Relaxed structures from a DFT study of the reaction O-H* + Zr(NEtMe)4 → O-Zr(NEtMe)3* + HNEtMe (first ligand exchange) on amorphous Ta2O5 with 4.7 OH per nm²

They can include metastable forms and reference structures, such as a clean host or a free molecule. Learned potentials proposed many of the starting structures, and made any amorphous part.

A slab (C12H44N4O66Ta24Zr), relaxed in r2SCAN+rVV10 with the first 49 atoms held:
151
Lattice="11.1278 0 0 -0.443 11.4116 0 0 0 32.5" pbc="T T F"
H 3.724 9.519 6
H 2.882 7.387 6.176
O 2.842 9.295 6.318
O 2.924 6.495 6.567
H 0.595 9.244 6.573
H 1.854 0.684 7.546
O 0.745 9.534 7.479
H 6.773 5.905 7.679
O 9.882 7.999 7.74
O 7.698 6.181 7.752
O 4.599 10.291 7.785
O 2.536 0.328 8.125
O 4.84 5.154 8.054
Ta 2.679 9.712 8.248
Ta 3.183 6.081 8.387
O 7.596 0.341 8.471
O 9.711 10.951 8.577
H 5.228 4.593 8.747
O 1.61 5.16 8.701
O 10.525 2.332 8.774
O 10.202 5.142 8.752
Ta 9.133 6.652 8.841
O 3.209 7.957 8.753
Ta 5.841 0.005 9.033
O 1.934 2.64 8.963
Ta 10.502 9.309 9.037
O 4.866 1.625 9.154
Ta 9.224 1.087 9.33
Ta 0.371 3.85 9.551
O 7.918 2.576 9.663
O 1.227 9.525 9.707
Ta 3.028 1.444 9.814
O 8.508 8.423 9.819
O 3.427 10.754 9.916
O -0.254 7.551 10.129
O 3.652 5.793 10.381
O 8.093 5.995 10.474
O 5.946 4.169 10.618
O 5.814 10.594 10.649
Ta 7.89 4.029 10.814
O 9.86 3.814 10.904
O 9.649 0.663 11.041
O 5.704 8.032 10.97
O 10.435 9.963 11.014
O 1.763 1.004 11.234
O 3.557 2.826 11.165
O 1.224 3.877 11.188
Ta 7.494 7.897 11.373
O 2.809 8.551 11.393
Ta 0.799 8.436 11.548
Ta 4.327 4.614 11.556
Ta 4.373 9.524 11.577
Ta -0.225 11.402 12.24
O 1.22 6.762 12.41
O 7.707 9.393 12.469
O 3.811 11.17 12.533
O -0.021 2.027 12.564
O 8.01 3.509 12.583
Ta 1.971 2.702 12.712
O 10.198 8.079 12.713
O 0.977 9.977 12.732
O 5.378 5.501 12.889
Ta 10.038 3.582 12.968
O 2.915 4.584 12.951
O 9.975 5.415 13.019
O 7.69 6.808 13.002
O 4.87 8.96 13.317
O 3.614 2.272 13.644
O 9.669 11.133 13.692
O 1.658 0.872 13.79
O 0.802 3.906 13.858
Ta 1.688 5.808 14
Ta 3.521 0.385 14.104
Ta 9.614 7.029 14.094
O 3.063 7.1 14.206
Ta 8.143 10.182 14.178
Ta 6.497 5.913 14.34
O 6.674 11.267 14.264
O 9.391 3.108 14.723
O 0.128 6.668 14.92
O 2.889 9.995 14.915
Ta 4.027 8.501 15.003
O 8.626 8.477 14.977
O 6.305 4.236 15.242
O 8.333 5.663 15.171
O 5.626 7.166 15.306
O 4.745 0.741 15.557
O 2.329 5.338 15.834
Ta 8.032 3.69 15.87
O 5.352 9.605 16.121
O 7.939 10.712 16.229
Ta 6.474 0.289 16.262
O 7.363 2.014 16.329
H 1.833 4.726 16.386
H 2.855 6.912 16.579
H 5.984 9.024 16.562
O 3.237 7.81 16.756
H 8.317 10.212 16.956
H 2.057 10.029 17.147
H 4.342 4.892 17.538
H 0.391 6.136 17.517
H 0.843 7.82 17.54
O 8.744 4.185 17.559
H 6.648 5.853 17.608
H 2.727 0.251 17.763
H 8.951 5.097 17.784
O 6.211 0.032 17.988
H 7.096 8.161 18.002
C 2.133 10.618 18.061
H 5.485 3.726 18.213
C 0.673 6.957 18.188
H 4.158 10.432 18.198
H 0.005 10.716 18.264
C 5.006 4.693 18.382
C 6.041 5.791 18.528
H 2.227 3.949 18.615
H 0.472 4.21 18.633
N 5.445 7.081 18.768
H -0.199 7.179 18.829
N 3.352 10.161 18.786
C 6.437 8.125 18.892
C 0.869 10.488 18.89
N 1.844 6.663 18.994
Zr 3.558 7.827 19
H 5.987 9.125 18.995
C 1.376 4.213 19.247
H 4.408 4.613 19.294
H 6.746 5.539 19.339
H 0.743 9.472 19.273
H 0.855 11.177 19.734
H 3.933 0.606 19.8
H 7.095 7.979 19.763
C 1.605 5.567 19.92
H 1.255 3.431 20
C 3.57 10.949 20.021
H 4.571 10.749 20.393
H 2.465 5.494 20.594
H 0.73 5.797 20.553
H 2.845 10.672 20.782
N 3.686 7.861 21.08
H 1.65 8.366 21.213
H 5.549 6.979 21.331
H 5.929 9.38 21.83
C 4.816 7.522 21.932
C 2.512 8.191 21.864
H 2.244 7.371 22.547
H 2.643 9.091 22.482
C 5.498 8.722 22.588
H 4.48 6.829 22.721
H 6.303 8.392 23.248
H 4.798 9.308 23.186

A slab (C12H44N4O66Ta24Zr), relaxed in r2SCAN+rVV10 with the first 49 atoms held:
151
Lattice="11.1278 0 0 -0.443 11.4116 0 0 0 32.5" pbc="T T F"
H 3.724 9.519 6
H 2.882 7.387 6.176
O 2.842 9.295 6.318
O 2.924 6.495 6.567
H 0.595 9.244 6.573
H 1.854 0.684 7.546
O 0.745 9.534 7.479
H 6.773 5.905 7.679
O 9.882 7.999 7.74
O 7.698 6.181 7.752
O 4.599 10.291 7.785
O 2.536 0.328 8.125
O 4.84 5.154 8.054
Ta 2.679 9.712 8.248
Ta 3.183 6.081 8.387
O 7.596 0.341 8.471
O 9.711 10.951 8.577
H 5.228 4.593 8.747
O 1.61 5.16 8.701
O 10.525 2.332 8.774
O 10.202 5.142 8.752
Ta 9.133 6.652 8.841
O 3.209 7.957 8.753
Ta 5.841 0.005 9.033
O 1.934 2.64 8.963
Ta 10.502 9.309 9.037
O 4.866 1.625 9.154
Ta 9.224 1.087 9.33
Ta 0.371 3.85 9.551
O 7.918 2.576 9.663
O 1.227 9.525 9.707
Ta 3.028 1.444 9.814
O 8.508 8.423 9.819
O 3.427 10.754 9.916
O -0.254 7.551 10.129
O 3.652 5.793 10.381
O 8.093 5.995 10.474
O 5.946 4.169 10.618
O 5.814 10.594 10.649
Ta 7.89 4.029 10.814
O 9.86 3.814 10.904
O 9.649 0.663 11.041
O 5.704 8.032 10.97
O 10.435 9.963 11.014
O 1.763 1.004 11.234
O 3.557 2.826 11.165
O 1.224 3.877 11.188
Ta 7.494 7.897 11.373
O 2.809 8.551 11.393
Ta 4.327 4.613 11.554
Ta 0.796 8.421 11.562
Ta 4.366 9.519 11.572
Ta -0.225 11.408 12.223
O 1.266 6.782 12.442
O -0.041 2.032 12.531
O 7.712 9.389 12.478
O 3.769 11.159 12.511
O 8.003 3.527 12.59
Ta 1.945 2.721 12.711
O 10.22 8.085 12.736
O 1.001 9.997 12.712
O 5.371 5.529 12.875
Ta 10.05 3.59 12.974
O 2.922 4.598 12.962
O 9.976 5.429 12.981
O 7.698 6.813 12.996
O 4.85 8.978 13.341
O 3.564 2.248 13.641
O 9.689 11.107 13.698
O 1.587 0.878 13.787
O 0.789 3.911 13.848
Ta 3.426 0.344 14.062
Ta 1.767 5.843 14.06
Ta 9.643 6.992 14.096
Ta 8.187 10.146 14.185
O 6.684 11.257 14.222
Ta 6.503 5.916 14.324
O 3.039 7.152 14.415
O 9.408 3.087 14.716
O 0.149 6.646 14.924
O 2.844 10.009 14.947
O 8.654 8.457 14.979
O 8.33 5.617 15.146
Ta 4.127 8.618 15.088
O 6.256 4.237 15.219
O 5.665 7.188 15.296
O 4.73 0.764 15.453
Ta 7.97 3.617 15.804
O 2.319 5.176 15.849
Ta 6.4 0.164 16.069
O 5.306 9.723 16.132
O 7.327 1.919 16.156
H 1.914 4.385 16.214
O 7.961 10.688 16.2
H 2.949 7.038 16.789
O 3.441 7.866 16.944
H 8.205 10.045 16.871
H 4.59 5.475 17.227
H 5.804 7.993 17.347
H 0.489 6.015 17.396
H 7.027 6.141 17.434
H 2.36 10.277 17.363
O 8.504 4.055 17.578
H 10.157 6.983 17.568
H 3.435 0.45 17.75
O 6.224 0.216 17.982
H 0.939 0.272 18.008
H 0.928 8.438 17.988
C -0.118 6.569 18.113
H 5.48 4.302 18.187
C 5.143 5.341 18.157
C 2.523 10.97 18.194
H 8.494 3.376 18.259
C 6.331 6.276 18.266
N 5.937 7.707 18.319
H 7.973 8.305 18.268
H 5.092 11.042 18.371
H 6.809 9.584 18.727
C 0.685 7.694 18.757
C 7.051 8.525 18.824
C 1.178 11.363 18.799
H 10.613 5.876 18.856
H 4.454 5.478 19
Zr 3.705 8.28 19.086
N 3.463 10.353 19.137
H 6.904 6.056 19.168
H 0.722 10.518 19.32
N 1.925 7.277 19.408
H 1.719 0.776 19.506
H 0.038 8.206 19.493
H 4.482 0.813 19.927
H 1.415 5.275 19.902
H 7.227 8.299 19.875
C 3.754 11.222 20.273
C 1.713 6.219 20.374
H 6.099 6.566 20.837
H 4.589 10.82 20.848
H 2.631 6.029 20.932
N 4.493 7.867 20.954
H 2.899 11.334 20.951
H 0.923 6.482 21.098
H 2.701 8.895 21.416
C 5.487 7.042 21.603
C 3.554 8.425 21.922
H 6.857 8.655 22.092
H 4.99 6.223 22.152
H 3.142 7.643 22.576
C 6.397 7.791 22.577
H 4.009 9.195 22.556
H 7.191 7.133 22.936
H 5.848 8.149 23.448

A slab (C12H44N4O66Ta24Zr), relaxed in r2SCAN+rVV10 with the first 49 atoms held:
151
Lattice="11.1278 0 0 -0.443 11.4116 0 0 0 32.5" pbc="T T F"
H 3.724 9.519 6
H 2.882 7.387 6.176
O 2.842 9.295 6.318
O 2.924 6.495 6.567
H 0.595 9.244 6.573
H 1.854 0.684 7.546
O 0.745 9.534 7.479
H 6.773 5.905 7.679
O 9.882 7.999 7.74
O 7.698 6.181 7.752
O 4.599 10.291 7.785
O 2.536 0.328 8.125
O 4.84 5.154 8.054
Ta 2.679 9.712 8.248
Ta 3.183 6.081 8.387
O 7.596 0.341 8.471
O 9.711 10.951 8.577
H 5.228 4.593 8.747
O 1.61 5.16 8.701
O 10.525 2.332 8.774
O 10.202 5.142 8.752
Ta 9.133 6.652 8.841
O 3.209 7.957 8.753
Ta 5.841 0.005 9.033
O 1.934 2.64 8.963
Ta 10.502 9.309 9.037
O 4.866 1.625 9.154
Ta 9.224 1.087 9.33
Ta 0.371 3.85 9.551
O 7.918 2.576 9.663
O 1.227 9.525 9.707
Ta 3.028 1.444 9.814
O 8.508 8.423 9.819
O 3.427 10.754 9.916
O -0.254 7.551 10.129
O 3.652 5.793 10.381
O 8.093 5.995 10.474
O 5.946 4.169 10.618
O 5.814 10.594 10.649
Ta 7.89 4.029 10.814
O 9.86 3.814 10.904
O 9.649 0.663 11.041
O 5.704 8.032 10.97
O 10.435 9.963 11.014
O 1.763 1.004 11.234
O 3.557 2.826 11.165
O 1.224 3.877 11.188
Ta 7.494 7.897 11.373
O 2.809 8.551 11.393
Ta 4.326 4.609 11.552
Ta 0.796 8.423 11.56
Ta 4.366 9.522 11.567
Ta -0.224 11.408 12.224
O 1.26 6.78 12.438
O -0.043 2.032 12.539
O 7.709 9.387 12.486
O 3.772 11.171 12.501
O 8 3.526 12.59
Ta 1.942 2.723 12.716
O 10.218 8.081 12.732
O 0.997 9.994 12.713
O 5.378 5.508 12.877
Ta 10.042 3.586 12.983
O 2.921 4.599 12.962
O 9.977 5.423 12.98
O 7.702 6.807 12.991
O 4.863 8.996 13.33
O 3.564 2.256 13.645
O 9.689 11.104 13.7
O 1.593 0.876 13.784
O 0.79 3.911 13.856
Ta 3.437 0.349 14.057
Ta 1.771 5.848 14.051
Ta 9.643 6.99 14.094
Ta 8.187 10.146 14.191
O 6.695 11.271 14.243
Ta 6.512 5.909 14.319
O 3.055 7.156 14.37
O 9.393 3.09 14.727
O 0.146 6.64 14.925
O 2.857 10.008 14.923
O 8.665 8.457 14.98
O 8.333 5.615 15.145
Ta 4.139 8.613 15.074
O 6.254 4.239 15.244
O 5.683 7.208 15.256
O 4.745 0.763 15.45
Ta 7.963 3.622 15.83
O 2.337 5.231 15.86
Ta 6.403 0.161 16.092
O 5.307 9.719 16.132
O 7.333 1.921 16.215
O 7.955 10.671 16.219
H 1.895 4.482 16.27
H 2.965 6.997 16.711
O 3.429 7.839 16.898
H 8.201 10.022 16.884
H 2.237 10.247 17.138
H 0.694 6.498 17.335
H 0.939 8.228 17.334
H 5.139 6.037 17.368
H 9.713 7.766 17.52
H 0.683 0.105 17.631
H 3.179 0.454 17.575
O 8.491 4.122 17.591
H 5.647 8.212 17.56
H 6.87 6.194 17.658
O 6.17 0.183 18.004
C 0.647 7.389 17.975
C 2.29 10.943 17.978
C 5.882 6.295 18.123
H 8.425 3.486 18.308
H 5 11.032 18.344
C 10.328 7.593 18.408
N 5.663 7.727 18.463
C 0.875 11.232 18.473
H 7.73 8.154 18.653
H 5.828 4.32 18.92
H 9.923 6.715 18.914
H 0.447 10.341 18.94
N 3.189 10.38 18.989
N 1.613 7.269 19.065
Zr 3.399 8.311 19.057
H 10.229 8.454 19.077
H 1.292 0.634 19.199
C 6.794 8.321 19.195
C 5.767 5.343 19.295
H 6.628 9.394 19.302
H 1.178 5.221 19.365
H 4.178 0.864 19.738
H 4.808 5.451 19.809
C 1.316 6.151 19.94
H 6.57 5.476 20.022
C 3.403 11.295 20.105
H 6.891 7.882 20.184
H 0.399 6.305 20.526
H 2.133 5.99 20.645
H 2.94 0.043 20.703
H 4.178 10.906 20.766
N 3.951 8.02 21.026
H 2.032 8.931 21.062
H 5.637 6.867 21.379
C 2.803 8.562 21.752
C 4.921 7.46 21.943
H 6.178 9.217 22.111
H 2.321 7.791 22.369
H 3.072 9.406 22.398
H 4.418 6.759 22.631
C 5.675 8.504 22.767
H 6.428 8.022 23.394
H 5.009 9.063 23.424

A slab (C12H44N4O66Ta24Zr), relaxed in r2SCAN+rVV10 with the first 49 atoms held:
151
Lattice="11.1278 0 0 -0.443 11.4116 0 0 0 32.5" pbc="T T F"
H 3.724 9.519 6
H 2.882 7.387 6.176
O 2.842 9.295 6.318
O 2.924 6.495 6.567
H 0.595 9.244 6.573
H 1.854 0.684 7.546
O 0.745 9.534 7.479
H 6.773 5.905 7.679
O 9.882 7.999 7.74
O 7.698 6.181 7.752
O 4.599 10.292 7.785
O 2.536 0.328 8.125
O 4.84 5.154 8.054
Ta 2.679 9.712 8.248
Ta 3.183 6.081 8.387
O 7.596 0.341 8.471
O 9.711 10.951 8.577
H 5.228 4.592 8.747
O 1.61 5.16 8.701
O 10.525 2.332 8.774
O 10.202 5.142 8.752
Ta 9.133 6.652 8.841
O 3.209 7.957 8.753
Ta 5.841 0.005 9.033
O 1.934 2.64 8.963
Ta 10.502 9.309 9.037
O 4.866 1.625 9.154
Ta 9.224 1.087 9.33
Ta 0.372 3.85 9.551
O 7.918 2.576 9.663
O 1.227 9.526 9.707
Ta 3.028 1.444 9.814
O 8.508 8.423 9.819
O 3.427 10.754 9.916
O -0.254 7.551 10.128
O 3.652 5.792 10.381
O 8.093 5.994 10.474
O 5.946 4.169 10.618
O 5.814 10.594 10.649
Ta 7.89 4.029 10.814
O 9.86 3.814 10.904
O 9.649 0.663 11.041
O 5.704 8.032 10.97
O 10.435 9.963 11.014
O 1.763 1.004 11.234
O 3.557 2.826 11.165
O 1.224 3.877 11.188
Ta 7.494 7.897 11.373
O 2.809 8.551 11.393
Ta 4.325 4.612 11.553
Ta 0.796 8.432 11.554
Ta 4.369 9.529 11.567
Ta -0.233 11.402 12.243
O 1.242 6.774 12.434
O 7.714 9.383 12.477
O 3.804 11.174 12.519
O -0.023 2.029 12.56
O 8.009 3.522 12.591
Ta 1.969 2.703 12.711
O 10.21 8.075 12.721
O 0.976 9.981 12.729
O 5.379 5.507 12.875
Ta 10.042 3.583 12.975
O 2.919 4.588 12.956
O 9.999 5.416 13.006
O 7.707 6.799 12.99
O 4.874 8.984 13.318
O 3.609 2.266 13.642
O 9.652 11.132 13.69
O 1.647 0.871 13.791
O 0.808 3.901 13.865
Ta 1.698 5.805 14.023
Ta 3.507 0.375 14.092
Ta 9.625 7.015 14.096
Ta 8.142 10.158 14.195
Ta 6.503 5.914 14.319
O 3.059 7.105 14.274
O 6.628 11.188 14.274
O 9.408 3.114 14.732
O 0.133 6.66 14.931
O 2.875 9.987 14.89
Ta 4.057 8.518 14.999
O 8.639 8.462 14.98
O 8.337 5.634 15.143
O 5.657 7.211 15.236
O 6.268 4.262 15.262
O 4.727 0.726 15.555
Ta 8.001 3.684 15.843
O 2.311 5.31 15.861
Ta 6.45 0.251 16.249
O 7.339 1.987 16.215
O 5.29 9.605 16.233
O 7.938 10.704 16.239
H 1.808 4.647 16.343
H 2.857 6.992 16.671
O 3.323 7.845 16.811
H 5.602 9.036 16.972
H 8.269 10.152 16.952
H 2.24 10.273 17.035
H 4.997 6.069 17.442
H 6.73 6.336 17.532
H 0.952 8.205 17.502
H 2.51 0.513 17.647
O 8.582 4.162 17.586
H 0.604 6.488 17.604
C 2.123 10.871 17.937
O 6.218 0.117 18.005
C 5.804 6.349 18.125
C 0.758 7.394 18.207
H 8.447 3.596 18.35
H 7.54 8.387 18.359
H 1.191 10.596 18.437
H 4.134 10.986 18.415
N 5.561 7.711 18.599
H -0.192 7.621 18.711
H 6.01 4.3 18.769
N 3.255 10.646 18.863
Zr 3.606 8.349 18.99
C 6.752 8.349 19.131
C 5.901 5.289 19.222
N 1.853 7.248 19.155
H 1.773 5.15 19.299
H 6.536 9.379 19.432
H 3.235 1.087 19.732
H 4.993 5.275 19.831
H 6.756 5.453 19.882
C 1.723 6.04 19.954
H 7.187 7.825 19.993
C 3.529 0.086 20.072
H 10.684 5.862 20.14
H 5.601 0.607 20.319
H 2.584 5.981 20.627
H 2.25 11.097 20.652
C 0.438 5.954 20.776
C 4.789 0.175 20.905
N 3.93 8.194 21.04
H 5.664 7.067 21.178
H 1.949 8.88 21.241
H 4.654 10.598 21.245
H 0.468 5.078 21.429
H 0.319 6.842 21.4
H 4.607 0.802 21.778
C 4.966 7.569 21.845
C 2.8 8.591 21.865
H 6.283 9.263 22.161
H 4.509 6.782 22.47
H 2.46 7.76 22.503
H 3.033 9.438 22.524
C 5.744 8.52 22.752
H 6.475 7.961 23.341
H 5.091 9.047 23.45

A slab (C9H35N3O66Ta24Zr), relaxed in r2SCAN+rVV10 with the first 49 atoms held:
138
Lattice="11.1278 0 0 -0.443 11.4116 0 0 0 32.5" pbc="T T F"
H 3.724 9.519 6
H 2.882 7.387 6.176
O 2.842 9.295 6.318
O 2.924 6.495 6.567
H 0.595 9.244 6.573
H 1.854 0.684 7.546
O 0.745 9.534 7.479
H 6.773 5.905 7.679
O 9.882 7.999 7.74
O 7.698 6.181 7.752
O 4.599 10.291 7.785
O 2.536 0.328 8.125
O 4.84 5.154 8.054
Ta 2.679 9.712 8.248
Ta 3.183 6.081 8.387
O 7.596 0.341 8.471
O 9.711 10.951 8.577
H 5.228 4.593 8.747
O 1.61 5.16 8.701
O 10.525 2.332 8.774
O 10.202 5.142 8.752
Ta 9.133 6.652 8.841
O 3.209 7.957 8.753
Ta 5.841 0.005 9.033
O 1.934 2.64 8.963
Ta 10.502 9.309 9.037
O 4.866 1.625 9.154
Ta 9.224 1.087 9.33
Ta 0.371 3.85 9.551
O 7.918 2.576 9.663
O 1.227 9.525 9.707
Ta 3.028 1.444 9.814
O 8.508 8.423 9.819
O 3.427 10.754 9.916
O -0.254 7.551 10.129
O 3.652 5.793 10.381
O 8.093 5.995 10.474
O 5.946 4.169 10.618
O 5.814 10.594 10.649
Ta 7.89 4.029 10.814
O 9.86 3.814 10.904
O 9.649 0.663 11.041
O 5.704 8.032 10.97
O 10.435 9.963 11.014
O 1.763 1.004 11.234
O 3.557 2.826 11.165
O 1.224 3.877 11.188
Ta 7.494 7.897 11.373
O 2.809 8.551 11.393
Ta 4.336 4.612 11.545
Ta 0.826 8.456 11.522
Ta 4.386 9.518 11.631
Ta 0.229 0 12.222
O 1.208 6.708 12.296
O 7.728 9.407 12.462
O 3.748 11.231 12.508
O -0.054 2.031 12.557
O 8.008 3.515 12.587
Ta 1.949 2.702 12.712
O 1.003 9.993 12.714
O 10.26 8.097 12.756
O 2.934 4.589 12.944
O 5.383 5.52 12.882
Ta 10.041 3.596 12.982
O 9.96 5.439 13.009
O 7.711 6.838 13.011
O 4.833 9.034 13.34
O 3.526 2.294 13.736
O 9.705 11.106 13.701
O 1.604 0.866 13.754
O 0.798 3.927 13.824
Ta 1.746 5.875 13.888
Ta 3.453 0.351 14.089
Ta 9.681 7.018 14.11
O 3.013 7.217 14.112
Ta 8.201 10.149 14.165
O 6.709 11.294 14.244
Ta 6.483 5.974 14.328
O 9.403 3.179 14.755
O 0.208 6.638 14.918
O 8.663 8.479 14.971
O 2.866 10.075 15.021
O 8.329 5.69 15.171
Ta 3.943 8.505 15.194
O 6.273 4.308 15.264
O 5.615 7.244 15.266
O 4.825 0.78 15.451
O 2.492 5.221 15.73
H 2.559 4.263 15.817
Ta 8.008 3.782 15.868
Ta 6.52 0.332 16.06
O 5.39 9.701 16.147
O 7.361 2.036 16.211
H 0.68 3.448 16.223
O 7.995 10.735 16.18
H 6.023 9.113 16.579
O 3.235 7.771 16.697
H 1.484 1.157 16.791
H 2.82 2.324 16.911
H 8.383 10.263 16.922
C 1.856 2.029 17.34
C 0.845 3.18 17.272
H 9.875 7.784 17.4
H 11 2.812 17.639
O 8.482 4.24 17.635
Zr 2.189 6.197 17.708
H 0.298 9.522 17.67
H 5.819 7.278 17.813
H 10.281 6.132 17.887
O 6.366 0.182 17.97
N 1.237 4.358 18.016
C 10.408 7.181 18.158
N 0.684 7.534 18.21
H 1.937 9.196 18.2
H 2.043 1.721 18.371
H 8.554 3.643 18.385
C 0.89 8.956 18.413
H 5.512 10.879 18.459
C 5.866 7.389 18.899
N 3.731 6.101 19.082
H 9.888 7.338 19.114
H 6.328 8.351 19.149
H 3.886 8.173 19.174
H 6.526 6.609 19.282
H 3.654 4.03 19.381
C 0.864 4.282 19.417
H 5.291 4.679 19.364
H 10.899 4.213 19.543
C 4.456 7.292 19.489
C 4.259 4.889 19.677
C 0.54 9.452 19.815
H 1.317 3.428 19.94
H 0.733 10.524 19.902
H 1.186 5.184 19.956
H 10.615 9.284 20.053
H 4.518 7.338 20.589
H 1.141 8.93 20.562
H 4.257 4.946 20.777

A slab (C9H35N3O66Ta24Zr), relaxed in r2SCAN+rVV10 with the first 49 atoms held:
138
Lattice="11.1278 0 0 -0.443 11.4116 0 0 0 32.5" pbc="T T F"
H 3.724 9.519 6
H 2.882 7.387 6.176
O 2.842 9.295 6.318
O 2.924 6.495 6.567
H 0.595 9.244 6.573
H 1.854 0.684 7.546
O 0.745 9.534 7.479
H 6.773 5.905 7.679
O 9.882 7.999 7.74
O 7.698 6.181 7.752
O 4.599 10.291 7.785
O 2.536 0.328 8.125
O 4.84 5.154 8.054
Ta 2.679 9.712 8.248
Ta 3.183 6.081 8.387
O 7.596 0.341 8.471
O 9.711 10.951 8.577
H 5.228 4.593 8.747
O 1.61 5.16 8.701
O 10.525 2.332 8.774
O 10.202 5.142 8.752
Ta 9.133 6.652 8.841
O 3.209 7.957 8.753
Ta 5.841 0.005 9.033
O 1.934 2.64 8.963
Ta 10.502 9.309 9.037
O 4.866 1.625 9.154
Ta 9.224 1.087 9.33
Ta 0.371 3.85 9.551
O 7.918 2.576 9.663
O 1.227 9.525 9.707
Ta 3.028 1.444 9.814
O 8.508 8.423 9.819
O 3.427 10.754 9.916
O -0.254 7.551 10.129
O 3.652 5.793 10.381
O 8.093 5.995 10.474
O 5.946 4.169 10.618
O 5.814 10.594 10.649
Ta 7.89 4.029 10.814
O 9.86 3.814 10.904
O 9.649 0.663 11.041
O 5.704 8.032 10.97
O 10.435 9.963 11.014
O 1.763 1.004 11.234
O 3.557 2.826 11.165
O 1.224 3.877 11.188
Ta 7.494 7.897 11.373
O 2.809 8.551 11.393
Ta 4.334 4.613 11.545
Ta 0.827 8.456 11.522
Ta 4.389 9.514 11.632
Ta 0.231 0.002 12.219
O 1.21 6.713 12.309
O 7.732 9.41 12.456
O 3.751 11.226 12.506
O -0.056 2.034 12.559
O 8.007 3.51 12.588
Ta 1.946 2.706 12.714
O 1.003 9.992 12.714
O 10.254 8.098 12.753
O 2.933 4.589 12.949
O 5.372 5.538 12.874
Ta 10.036 3.596 12.991
O 9.95 5.438 13.002
O 7.704 6.839 13.01
O 4.836 9.026 13.339
O 1.604 0.863 13.746
O 3.53 2.289 13.727
O 9.71 11.109 13.701
O 0.799 3.927 13.835
Ta 1.746 5.875 13.899
Ta 3.451 0.349 14.083
Ta 9.669 7.019 14.101
O 3.016 7.211 14.134
Ta 8.203 10.153 14.16
O 6.707 11.292 14.234
Ta 6.471 5.98 14.325
O 9.404 3.192 14.769
O 0.191 6.63 14.904
O 8.646 8.48 14.967
O 2.866 10.076 15.023
O 6.251 4.302 15.237
O 8.312 5.69 15.169
Ta 3.946 8.509 15.205
O 5.611 7.236 15.289
O 4.818 0.774 15.452
O 2.47 5.24 15.762
Ta 7.98 3.786 15.859
H 2.46 4.284 15.885
Ta 6.517 0.329 16.051
O 5.421 9.695 16.13
H 0.563 1.751 16.166
O 7.346 2.037 16.191
O 8.008 10.757 16.169
H 2.195 2.42 16.294
H 6.093 9.096 16.479
H -0.114 8.754 16.628
H 0.297 4.115 16.67
O 3.241 7.812 16.72
C 1.276 2.207 16.856
H 8.437 10.335 16.92
H 9.715 6.862 17.387
H 1.415 9.129 17.405
C 0.688 3.481 17.476
H 1.538 1.473 17.62
O 8.367 4.24 17.646
C 0.422 8.719 17.595
Zr 2.261 6.196 17.768
O 6.366 0.188 17.961
H 4.512 4.859 17.952
N 0.555 7.333 18.023
H 10.937 3.183 18.077
H -0.309 10.656 18.209
N 1.6 4.258 18.295
C 10.389 6.717 18.25
H 8.355 3.644 18.4
H 10.497 5.646 18.411
H 5.681 6.093 18.454
H 5.533 10.877 18.456
C -0.312 9.628 18.581
H 9.776 9.321 18.725
C 4.809 5.51 18.792
H 9.873 7.129 19.129
H 2.628 2.64 19.245
N 3.711 6.358 19.206
C 2.011 3.521 19.477
H 5.144 4.833 19.593
H 2.717 8.868 19.623
H 0.171 9.617 19.561
H 4.989 7.863 19.888
H 1.137 3.159 20.041
H 2.59 4.168 20.136
C 4.089 7.31 20.218
C 2.975 8.296 20.518
H 2.074 7.776 20.848
H 4.385 6.789 21.144
H 3.275 8.995 21.299
